[revPBE] Fe2OSe (R-3m) (remark: not the ground state): average DOS within approximately ±0.2 eV of the Fermi level = 0.789 states/eV per atom, average band velocity magnitude at EF = 2.069 10⁵ m/s, spin polarization near the Fermi level = -49.57 %, maximum local spin moment = 3.376 μ_B
[LDA+SOC] WReSe3Te (#156): average DOS within approximately ±0.2 eV of the Fermi level = 0.410 states/eV per atom
[PBEsol] KCuWCl6 (#216): average DOS within approximately ±0.2 eV of the Fermi level = 0.712 states/eV per atom
[PBE] ordered NiGe0.25Si0.75 (#146), ε_biax = +1% in the (0001) plane, all other strains zero: average DOS within approximately ±0.2 eV of the Fermi level = 0.370 states/eV per atom, elastic strain energy = 2.490 meV atom⁻¹, mean biaxial stress (tension positive) = 3.514 GPa
[PBE] copper disulphide (#58), under uniaxial strain of +0.5% in the [100] direction: average DOS within approximately ±0.2 eV of the Fermi level = 0.445 states/eV per atom, elastic strain energy = 0.091 meV atom⁻¹, uniaxial tensile stress (negative in compression) = 0.466 GPa
[r2SCAN+D3(BJ)] Li6CSe (#187), P = 9 GPa: average DOS within approximately ±0.2 eV of the Fermi level = 0.091 states/eV per atom
[PBE] Ca2NiVO6 (#123) (remark: doubtful): average DOS within approximately ±0.2 eV of the Fermi level = 0.145 states/eV per atom
[RPBE] elemental tantalum (#229), +1% equibiaxial strain in (001): average DOS within approximately ±0.2 eV of the Fermi level = 1.375 states/eV per atom, average band velocity magnitude at EF = 5.717 10⁵ m/s, elastic strain energy = 2.779 meV atom⁻¹, mean biaxial stress (tension positive) = 2.095 GPa
[PBEsol+D3(BJ)] AuPb4 (#68): average DOS within approximately ±0.2 eV of the Fermi level = 0.523 states/eV per atom
[PW91] CdMn4S5 (#166): average DOS within approximately ±0.2 eV of the Fermi level = 0.441 states/eV per atom, spin polarization near the Fermi level = -13.61 %, maximum local spin moment = 4.195 μ_B
[PBE] Sr2CuWS6 (#225): average DOS within approximately ±0.2 eV of the Fermi level = 0.486 states/eV per atom
[LDA] WMnB8 (#10), with the lattice vectors of CrMnB8: average DOS within approximately ±0.2 eV of the Fermi level = 0.232 states/eV per atom, spin polarization near the Fermi level = 21.90 %, maximum local spin moment = 0.420 μ_B
[PBE] hcp scandium: average DOS within approximately ±0.2 eV of the Fermi level = 2.001 states/eV per atom, average band velocity magnitude at EF = 2.346 10⁵ m/s
[PBE+D3(BJ)] TaMoS3Se (#156), +3% equibiaxial strain in (0001): average DOS within approximately ±0.2 eV of the Fermi level = 0.431 states/eV per atom, elastic strain energy = 24.50 meV atom⁻¹, mean biaxial stress (tension positive) = 6.887 GPa
[PBE+D3(BJ)] PNbC2 (#186): average DOS within approximately ±0.2 eV of the Fermi level = 0.719 states/eV per atom
[PBEsol] Cu3In4 (#139), -1.5% equibiaxial strain in (100): average DOS within approximately ±0.2 eV of the Fermi level = 0.347 states/eV per atom, elastic strain energy = 0.809 meV atom⁻¹, mean biaxial stress (tension positive) = -0.664 GPa